{"formula": "Y6SbS4", "sg": "Cmcm", "xc": "r2SCAN+rVV10", "shear modulus [GPa]": 44, "Young's modulus [GPa]": 114}
{"formula": "Mn2Fe5Al", "sg": "I4/mmm", "case": "vacancy: Fe1", "xc": "two-component LDA, unrelaxed", "positron lifetime with Fe1 missing [ps]": 170}
{"formula": "La3Cu9Al2", "sg": "Immm", "xc": "DFT-r2SCAN", "bulk modulus [GPa]": 79}
{"formula": "strontium bromide iodide (001)", "sg": "Pnma", "xc": "r2SCAN+rVV10", "surface energy [J/m2]": 0.36}
{"formula": "Zr8Ge7RuO32", "sg": "C2", "xc": "DFT-r2SCAN", "largest atomic moment [μB]": 1.03, "magnetisation [T]": 0.00, "lead of parallel spins over the best other order [meV per magnetic atom]": -2}
{"formula": "Sr2Mg16Ga", "sg": "R3m", "xc": "DFT-r2SCAN", "net magnetic moment [μB/atom]": 0.00}
{"formula": "cobalt hexafluorozirconate", "sg": "R-3", "xc": "DFT-HSE06", "calculated band gap [eV]": 5.12}
{"formula": "Hf2ZrGaN (010)", "sg": "Cmcm", "xc": "DFT-r2SCAN", "work function [eV]": 4.89}
{"formula": "HoTe3", "sg": "Cmcm", "xc": "r2SCAN+D3", "bulk modulus [GPa]": 47}
{"formula": "ThTa2O7", "sg": "C2/m", "xc": "DFT-r2SCAN", "depth of the self-trapped hole's level [eV]": 2.20, "hole self-trapping energy [eV]": 0.82}
{"formula": "MgZr3N (221)", "sg": "Pm-3m", "xc": "DFT-r2SCAN", "work function [eV]": 3.68}
{"formula": "Ni2GaAs", "sg": "P21/c", "case": "neutral Ga vacancy", "xc": "DFT-r2SCAN", "change of the net moment by a vacancy [μB]": 0.00}
{"formula": "Ca8Mg8(NO4)(AsO4)7F8 (201)", "sg": "C2", "xc": "DFT-r2SCAN", "remark": "perhaps lowered by a distortion", "surface energy [J/m2]": 0.79}
{"formula": "ordered Mg0.125Zn0.875O", "sg": "Cm", "xc": "DFT-r2SCAN", "net magnetic moment [μB/atom]": 0.00}
{"formula": "LuScO2I2", "sg": "Pmm2", "xc": "DFT-HSE06", "calculated least direct gap [eV]": 3.86}
{"formula": "SrCaBe4N4", "sg": "P-3m1", "xc": "DFT-HSE06", "calculated band gap [eV]": 2.10}
{"formula": "cubic strontium stannate", "xc": "r2SCAN+rVV10, averaged at 300 K", "mean hole mass [mₑ]": 1.85}
{"formula": "MgVO3", "sg": "P-1", "xc": "DFT-r2SCAN", "largest atomic moment [μB]": 0.73, "magnetisation [T]": 0.00, "lead of parallel spins over the best other order [meV per magnetic atom]": -14}
{"formula": "orthorhombic perovskite strontium hafnate", "sg": "Pnma", "case": "Si interstitial (Si_i)", "xc": "DFT-r2SCAN", "volume that one added Si atom takes up [Å³]": 18.9, "change of the cell's net moment with one Si atom added [μB]": 0.00}
{"formula": "EuAl2Se4", "sg": "Cccm", "xc": "DFT-r2SCAN", "remark": "the magnetic order is undecided", "net magnetic moment [μB/atom]": 1.00}
{"formula": "Hf2Te", "sg": "C2/m", "xc": "DFT-r2SCAN", "net magnetic moment [μB/atom]": 0.00}
{"formula": "CaMg8Zn3Te12", "sg": "P1", "xc": "r2SCAN+rVV10", "formation energy [eV/atom]": -0.93}
{"formula": "silicon monotelluride", "sg": "R3m", "xc": "DFT-r2SCAN", "volume [Å³/atom]": 25.3}
{"formula": "SrEr2O4", "sg": "Pnma", "case": "ion: Cu, by: interstitial, directions: 1", "xc": "a learned potential (on structures that it relaxed and DFT didn't)", "migration barrier for interstitial Cu along the easiest path, by a learned potential [eV]": 0.582}
{"formula": "ilmenite magnesium titanate", "xc": "r2SCAN+U", "net magnetic moment [μB/atom]": 0.00}
{"formula": "SrAg2Se2", "sg": "P-3m1", "xc": "DFT-HSE06", "calculated band gap [eV]": 1.50}
{"formula": "SrTi(BO3)2", "sg": "R-3", "xc": "DFT-r2SCAN", "shear modulus [GPa]": 54, "Young's modulus [GPa]": 141}
{"formula": "brannerite-type CdV2O6", "sg": "C2/m", "case": "(20-1) surface", "xc": "r2SCAN+rVV10", "surface energy [J/m2]": 0.87}
{"formula": "Ca2Sn2As3P (10-1)", "sg": "C2", "xc": "r2SCAN+rVV10", "remark": "perhaps lowered by a distortion", "surface energy [J/m2]": 0.68}
{"formula": "alpha-MgPd3", "sg": "I4/mmm", "xc": "r2SCAN with the RPA's correction", "mean energy of a set of vacancies with the RPA's correction [eV]": 1.54}
{"formula": "CoSn-type PtTl", "xc": "RPBE", "remark": "on (0001)", "potential of zero charge in RPBE [V]": -1.26, "double layer's capacitance in RPBE [μF/cm²]": 19.5}
{"formula": "Ba2WO3F4", "sg": "Cc", "xc": "a fit to the RPA's screening (on r2SCAN's bands)", "inverse range of the screening [Å⁻¹]": 1.38}